We ran PBEsol + harmonic transition-state theory on rescaled r2SCAN geometries and vibrations on interstitial He (He_{i}) diffusion in TiAlN2 (titanium aluminum nitride) (I41/amd) (in the slowest direction, within the (001) plane) (remark: not checked against measurements; most of the impurity would be trapped at vacancies, so a measured diffusivity would be lower) and found that its common logarithm of the diffusion constant in m² s⁻¹ at 100 °C is -12.6, its common logarithm of the diffusion constant in m² s⁻¹ at 400 °C is -9.8, its common logarithm of the diffusion constant in m² s⁻¹ at 800 °C is -8.7, its activation energy for diffusion from the Arrhenius slope at 400 °C is 0.43 eV and its base-10 logarithm of the Arrhenius prefactor for diffusion in m²/s at 400 °C is -6.6.

When S_{C} in cubic diamond (carbon) (charge -1, spin 1/2, about C2v symmetry, nucleus: C with 4 C at 1.54 to 1.55 Å, 4.57 Å from the atom with the most spin, mean of 2 alike) is calculated with HSE06 (remark: probably depends on the cell's size), the smallest-magnitude principal value of the ¹³C hyperfine tensor is 15.3 MHz, the middle principal component of the carbon-13 HFC tensor (ordered by magnitude) is 15.6 MHz, the largest-magnitude principal component of the carbon-13 HFC tensor is 15.8 MHz and the core-polarization correction to the ¹³C Fermi-contact hyperfine coupling is 0.37 MHz.

We ran r2SCAN on an In atom (bonded to 5 O; 3.49 Å from the defect) at an O vacancy with one H 4.2 Å away (charge +1; as H on metal; the missing O was bonded to 3 In and 1 Zn; the metals nearest to the vacant site are In at 2.0 Å, In at 2.3 Å, In at 2.5 Å, Zn at 2.6 Å and Zn at 2.6 Å) in amorphous oxide of In and Zn in the atomic ratio 1:1 (remark: such values missed their lab check, which had only other elements; a learned potential made the glass) and found that its ¹¹⁵In quadrupolar coupling constant C_Q is -162 MHz and its EFG asymmetry parameter η is 0.77.

We ran r2SCAN on a Ga atom (bonded to 4 O; 2.26 Å from the defect) at an O vacancy (charge +2; the missing O was bonded to 3 Ga; nearest metals Ga at 2.3 Å, Ga at 2.3 Å, Ga at 2.9 Å, Zn at 3.0 Å and Ga at 3.0 Å) in amorphous In-Ga-Zn-O (In:Ga:Zn = 1:4:1) (remark: such values missed their lab check; a learned potential made the glass; includes a lasting rearrangement of the glass) and found that its ⁷¹Ga quadrupolar coupling constant C_Q is 22.8 MHz and its EFG asymmetry parameter η is 0.47.

We ran r2SCAN on selenium-doped InSb (F-43m) with a dopant concentration of 9.0×10²⁰ atoms/cm³ (6.25% of the antimony replaced) (periodic array of neutral dopants, at the undoped r2SCAN+rVV10 lattice, no spin-orbit coupling) (remark: the same calculation in HSE06 missed its lab check; the doped cell's gap is inverted) and found that its computed Δ(EC − EV) on doping for the host-like band edges is -0.157 eV.

When the cleavage of the Ge-H bond of Ge(SiH3)3-H (a cluster model of SiGe) by HF2⁻ with NH4⁺ in aqueous solution (3 further explicit waters, etchant at 1 mol/L, its parts already together, direct path with no adduct) is calculated with PBE0-D3(BJ)/SMD//B3LYP-D4 (remark: this method missed its lab check; the change with temperature is unreliable; ωB97M-V's barriers for Ge and SiGe are far above those from measured etch rates), the log10(k_Eyring/s⁻¹) per bond at 80 °C with 1 mol/L pre-associated etchant is -8.7.

When an In atom (with a share of the trapped electrons; neighbours O at 2.12, 2.14, 2.16 and 2.42 Å; nearest metal Ga at 2.80 Å; 2.63 Å from the defect) at interstitial H (charge -1; as a hydroxyl; nearest metals Zn at 2.4 Å, Zn at 2.5 Å, In at 2.6 Å, Ga at 2.9 Å and Ga at 3.3 Å) in amorphous In-Ga-Zn-O (In:Ga:Zn = 2:3:1) is calculated with r2SCAN ΔSCF (remark: not checked against measurements; a learned potential made the glass; metals trap two of the electrons, and in HSE06 such forms are almost never as stable as charge +1; includes a lasting rearrangement of the glass; without the cell's charged background, about 0.2 eV higher per unit of positive charge), the In 3d core-level binding energy shift relative to the In average in the defect-free film is -0.20 eV.

We ran r2SCAN+rVV10 on CF2 adsorbed on AlN(0001), with OH on three in four of the top Al atoms and H2O on the rest (coverage 1.00 per nm², intact) (remark: not checked against measurements; the slab has an unscreened polarization field; the surface is metastable, as it has a lower form; at best metastable, as a reacted form is lower in r2SCAN+rVV10) and found that its adsorption energy, defined as E(adsorbate/surface) − E(surface) − E(free adsorbate) is -0.43 eV.